Simulation summary

Crystal, Symmetry, Case, Theory, Remark, Quadrupole coupling eQVzz/h of ¹¹⁵In [MHz], Net spin on the atom (in its Voronoi cell) [electrons]
bixbyite In2O3, Ia-3, "Ga on In's site next to Mo on In's site, charge +1, spin 1, on the In site with 6 O at a mean 2.18 Å and the In site with 6 O at a mean 2.19 Å, about C1 symmetry, nucleus: In with 6 O at 2.13 to 2.26 Å, 3.38 Å from the atom with the most spin", PBEsol on HSE06 geometries, not a gapped ground state in this method, 127, 0.012